Calculated properties

HSE06 predicts that CoNiHg₂ (P4/mmm) has a near-Fermi-level density of states (DOS, window half-width ≈ 0.4 eV) of 0.304 states/eV per atom, a DOS spin polarization near EF of 3.87 % and a largest local spin magnetic moment μ_spin of 2.042 μB.